First-principles data

Within r2SCAN + spin-orbit coupling, SrAgScSe3 [P21/m] (remark: The undoped crystal's own electrons and holes change the coefficient by 10 μV/K or more up to 10¹⁸ per cm³ at 900 K, and the second set's often at heavier doping and lower temperature too. Those values hang on the gap, and on giving electrons and holes the same relaxation time. r2SCAN usually makes a gap too narrow. HSE06 gives these bands a gap of 1.40 eV) is found to have a thermoelectric power of the undoped crystal at 600 K with density-of-states scattering of -238 μV/K and a thermoelectric power of the undoped crystal at 900 K with density-of-states scattering of -218 μV/K. manganese titanium oxide (Mn2TiO6) [P-31m] (at 300 K) was studied in r2SCAN+U, where its intragrain lattice thermal conductivity along a for a grain size of 100 nm equals 10 W/m·K, its κL ∥ b (within one 100 nm grain) equals 10 W/m·K and its lattice thermal conductivity κL of an individual 100 nm crystallite along the c axis equals 9.3 W/m·K. Within r2SCAN+rVV10 and r2SCAN, calcium gallium aluminum selenide (CaGaAlSe4) [P4/nbm] is found to have an αe of 1.07, an electron polaron binding energy of 32 meV, a polaron effective mass m*p (electron) of 0.42 m_e, a Fröhlich α (holes) of 1.53, an E_bind of the hole polaron of 47 meV and a polaron effective mass mp* (holes) of 0.93 m_e. bismuth manganese telluride (Bi2MnTe4) [R-3m] was studied in r2SCAN+rVV10, where its rms atomic displacement of bismuth per Cartesian direction at 298 K equals 0.119 Å, its rms atomic displacement of manganese per Cartesian direction at 298 K equals 0.121 Å and its rms atomic displacement of tellurium per Cartesian direction at 298 K equals 0.109 Å. Within r²SCAN, strontium lutetium bismuth oxide (Sr2LuBiO6) [P2_1/c] (remark: without LO-TO splitting) is found to have a maximum zone-center phonon frequency (no LO-TO splitting) of 668 cm-1. Within r²SCAN, Li2SrTa2O7 [Cmcm] (at 300 K) is found to have an intragrain lattice thermal conductivity along a for a grain size of 100 nm of 1.4 W/m·K, a κL ∥ b (within one 100 nm grain) of 4.6 W/m·K and a lattice thermal conductivity κL of an individual 100 nm crystallite along the c axis of 4.6 W/m·K. yttrium boride (YB4) [P4/mbm] was studied in HSE06 + spin-orbit coupling, where its intrinsic a-axis thermopower at room temperature equals -4 μV/K, its intrinsic a-axis thermopower at 600 K equals -8 μV/K, its intrinsic a-axis thermopower at 900 K equals -13 μV/K, its undoped thermopower at room temperature with ∇T along c equals 8 μV/K, its undoped thermopower at 600 K with ∇T along c equals 14 μV/K and its undoped thermopower at 900 K with ∇T along c equals 17 μV/K. Within HSE, calcium bismuth sulfide (CaBi4S7) [Cm] is found to have a high-frequency dielectric constant of 9.69, a refractive index n of 3.11, an optical birefringence of 0.449, a reflectance R (hν < Eg) of 0.264 and an electronic contribution to the polarizability of 54.6 Å³ per formula unit.